DFT results

r²SCAN gives Nb2SbO6 (C2/c, no. 15) an absolute value of eQV_zz/h at the antimony nucleus of 464 MHz and a max. NQR freq. (Sb) of 135 MHz.

r²SCAN+rVV10 gives ordered Na0.5Li0.5Te0.5Se1.5 (P21/m, no. 11) an absolute value of eQV_zz/h at the lithium nucleus of 0.039 MHz, a max. NQR freq. (Li) of 0.020 MHz, a Vzz at the Te nucleus of 1.63 ×10²¹ V/m² and a quadrupole asymmetry parameter for tellurium of 1.

r²SCAN+rVV10 predicts that Mg(SH)I (P63mc, no. 186) has an absolute value of eQV_zz/h at the hydrogen nucleus of 0.147 MHz, a max. NQR freq. (H) of 0.110 MHz, a Vzz at the S nucleus of 14.8 ×10²¹ V/m², a quadrupole asymmetry parameter for sulfur of 0.00, an absolute value of eQV_zz/h at the sulfur nucleus of 24.9 MHz and a max. NQR freq. (S) of 12.4 MHz.

r²SCAN gives Mg6CuIn2 (P-62m) an absolute value of eQV_zz/h at the indium nucleus of 226 MHz and a max. NQR freq. (In) of 37.7 MHz.